Simulation summary

crystal; space group; system; functional; remark; surface energy γ [J m⁻²]
PbBrI; Pnma, orthorhombic; (1 1 0) face, 10.0 Å slab; rMS-RPBEl; doubtful: it includes the strain energy of another functional's geometry; 0.1
AgCuSb; P4/nmm, tetragonal; (1 0 0) face, 12.5 Å slab; HISS; doubtful: it includes the strain energy of another functional's geometry; 0.7
WNiSi; Pnma, orthorhombic; (0 0 1) face, 10.4 Å slab; HSE; doubtful: it includes the strain energy of another functional's geometry; 2.9
La2Pd6Sn; P-3m1, trigonal; (10-11) face, 7.7 Å slab; mBEEF; doubtful: it includes the strain energy of another functional's geometry; 1.0